DFT results

Q: What does DFT-HSE06 give for Cd on Hf's site in monoclinic HfO2 (P21/c) (net spin 1 μB at charge +1 and 0 μB at charge 0) (remark: the same atoms are lower as another defect; such energies were too low in their lab check)?
A: The classical (Franck-Condon) emission energy for radiative electron capture at charge +1 is 3.81 eV.